Calculated properties

- SnPbSi₃Ge₅ (Cm, monoclinic): WC (remark: doubtful: it includes the strain energy of another functional's geometry) formation energy referenced to the Cm phases of Sn₂Si₃Ge₅ and Pb₂Si₃Ge₅ 1.494 meV atom⁻¹